First-principles data

monoclinic gallium oxide, Mg on the Ga site complexed with Mg on the Ga site, S = 3/2 center of charge +1 and roughly C1 symmetry, on one Ga site coordinated by 6 O at 2.00 Å on average and another by 6 O at 2.00 Å on average by HSE06 → total spin population on the Ga atoms -0.05 electrons, total spin population on the Mg atoms -0.01 electrons, total spin population on the O atoms 3.06 electrons